Calculations on a neutral Sn vacancy (site 1 of 2) in AuSn2 (space group Pbca) (24-atom cell, Sn-rich) with DFT-PBEsol yield an E_f of 1.16 eV.